Task: estimate the r²SCAN+rVV10 result for PbZrO3 (space group R-3).
Answer: mean Pb Bader volume 24.7 Å^3, mean Zr Bader volume 10.1 Å^3 and mean O Bader volume 15.6 Å^3

Q: What does DFT (r2SCAN) give for CaLa$_{2}$Ni$_{2}$Pt$_{7}$ (space group R$\bar{3}$m)?
A: The mean Ca Bader volume is 13.4 Å^3, the mean La Bader volume is 19.6 Å^3, the mean Ni Bader volume is 12.5 Å^3 and the mean Pt Bader volume is 20.2 Å^3.

Task: estimate the DFT (r2SCAN) result for Mg$_{4}$In$_{2}$Sn$_{3}$ (space group P$\bar{1}$).
Answer: mean Mg Bader volume 8.3 Å^3, mean In Bader volume 34.4 Å^3 and mean Sn Bader volume 37.2 Å^3

Q: What does DFT (r2SCAN) give for rubidium hexacyanocobaltate(III) (space group P2$_{1}$/c)?
A: The mean Rb Bader volume is 28.7 Å^3, the mean Co Bader volume is 7.8 Å^3, the mean C Bader volume is 10.8 Å^3 and the mean N Bader volume is 24.6 Å^3.

Q: What does DFT (r2SCAN) give for La4B3C4 (space group P2/m)?
A: The mean La Bader volume is 21.2 Å^3, the mean B Bader volume is 9.0 Å^3 and the mean C Bader volume is 19.1 Å^3.

Q: What does DFT (r2SCAN) give for YPt$_{6}$B$_{2}$ (space group P6/mmm)?
A: The mean Y Bader volume is 14.8 Å^3, the mean Pt Bader volume is 20.1 Å^3 and the mean B Bader volume is 5.8 Å^3.

Task: estimate the r²SCAN+rVV10 result for BaBiBSe$_{4}$ (space group C2/m).
Answer: mean Ba Bader volume 27.6 Å^3, mean Bi Bader volume 26.5 Å^3, mean B Bader volume 7.1 Å^3 and mean Se Bader volume 33.7 Å^3

Q: What does DFT (r2SCAN) give for LaYAc$_{2}$O$_{6}$ (space group P2$_{1}$/c)?
A: The mean La Bader volume is 18.2 Å^3, the mean Y Bader volume is 12.4 Å^3, the mean Ac Bader volume is 22.5 Å^3 and the mean O Bader volume is 15.8 Å^3.

Task: estimate the r²SCAN+rVV10 result for ordered Ba$_{0.5}$Sr$_{0.5}$Bi$_{2}$ (space group Pm).
Answer: mean Ba Bader volume 28.9 Å^3, mean Sr Bader volume 21.1 Å^3 and mean Bi Bader volume 41.0 Å^3

Q: What does r²SCAN+U give for Sr4Ca4Co7FeO24 (space group Cm)?
A: The mean Sr Bader volume is 14.7 Å^3, the mean Ca Bader volume is 11.6 Å^3, the mean Co Bader volume is 6.9 Å^3, the mean Fe Bader volume is 6.5 Å^3 and the mean O Bader volume is 11.7 Å^3.

Q: What does r²SCAN+rVV10 give for Sr$_{3}$PbH$_{2}$ (space group Cmcm)?
A: The mean Sr Bader volume is 22.6 Å^3, the mean Pb Bader volume is 69.3 Å^3 and the mean H Bader volume is 12.6 Å^3.

Task: estimate the DFT (r2SCAN) result for CaY$_{2}$CSb (space group P4/mmm).
Answer: mean Ca Bader volume 13.9 Å^3, mean Y Bader volume 17.4 Å^3, mean C Bader volume 20.6 Å^3 and mean Sb Bader volume 48.1 Å^3